Calculated properties

[r²SCAN] cadmium zinc telluride CdZn₃Te₄ in P4̄m2, +0.8% biaxial strain in the (001) plane: lowest optical-branch frequency at the BZ center (negative for an imaginary mode) = 38.59 cm^-1, mean clamped-ion dielectric constant = 7.807, long-wavelength index of refraction (isotropic average) = 2.794
[r²SCAN] In₄NAs₂P in P3m1: lowest optical-branch frequency at the BZ center (negative for an imaginary mode) = 34.71 cm^-1